DFT results

Ag2Cu2Al [I4mm], (110) surface, 6.3 Å film / r2SCAN (remark: doubtful: it includes the strain energy of another functional's geometry) / surface energy per unit area 1.18 J m-2
rutile O2Sn(100) surface [P42/mnm], 9.5 Å thick film / PBEsol / surface energy per unit area 1.29 J m-2
Mn3Sn [P63/mmc], (0001) surface, 6.5 Å film / PBE / surface energy per unit area 1.62 J m-2
Fe(001) surface [Fm-3m], 13.6 Å thick film / PET-OMat-S (machine-learned potential) / surface energy per unit area 2.59 J m-2; vs experiment: Fe (phase not stated): mean surface energy 1.95 J/m² (crystal-vapor)
NTi(001) surface, 10.5 Å thick film / PBE (remark: doubtful: it includes the strain energy of another functional's geometry) / surface energy per unit area 1.18 J m-2
columbite O2Ti(100) surface, 6.8 Å thick film / Buckingham (force field) / surface energy per unit area 2.42 J m-2; vs experiment: O2Ti (rutile, P42/mnm): mean surface energy 2.2 J/m² (surface enthalpy)
B20 CoSi(001) surface [P213], 4.4 Å thick film / PBE (remark: doubtful: it includes the strain energy of another functional's geometry) / surface energy per unit area 2.05 J m-2
pyrite-type ZnSe2 [Pa-3], (110) surface, 9.0 Å film / WC (remark: doubtful: it includes the strain energy of another functional's geometry) / surface energy per unit area 0.54 J m-2